Computed values

compound, space group, functional, transverse wave speed cT in a polycrystalline solid [km/s], Debye temperature derived from elastic moduli [K]
orthorhombic ordered In₀.₂Al₀.₈P₀.₂As₀.₈, Imm2, r²SCAN, 3.274, 379.1
tetragonal CrIr₂Ni₉ intermetallic, P4/mmm, r²SCAN, 2.967, 436.8